According to HSE06, Nb4Ir4Ga2BiSb in I-4 (applied [110]–[001] shear of +4.5%) has an average distance from each atom to its closest neighbor of 2.575 angstrom, a shortest Nb–neighbor distance in the first coordination shell of 2.519 angstrom and a first-shell Nb bond distance (max.) of 3.131 angstrom.
At the SevenNet-l3i5 (machine-learned potential) level, potassium hexafluorobismuthate(V) in R-3 shows a single-crystal elastic constant C44 of 4.86 GPa, a polycrystalline Poisson's ratio ν (Hill average) of 0.321, a longitudinal sound velocity v_l (polycrystalline) of 2.202 km s⁻¹, a S-wave velocity of the polycrystalline material of 1.132 km s⁻¹ and an elastic Debye temperature θ_D of 145.6 K.